r²SCAN run on cubic CoSi₃ (space group Im-3, cubic) finished: net magnetic moment μ = 0.09 μB per atom
r2SCAN+U run on orthorhombic Mn₂PtO₆ (space group P2₁2₁2, orthorhombic) finished: net magnetic moment μ = 0.00 μB per atom